Sr4Al6O12(SO4) [I-43m] by DFT (r2SCAN) -> powder d 0.38 pm/V, largest d with pump and harmonic polarised alike 0.52 pm/V, refractive index 1.589, Miller ratio 0.108 pm/V
Lu4Ca3O9 [R3] by DFT (r2SCAN) -> powder d 1.36 pm/V, largest d with pump and harmonic polarised alike 1.97 pm/V, Miller ratio 0.068 pm/V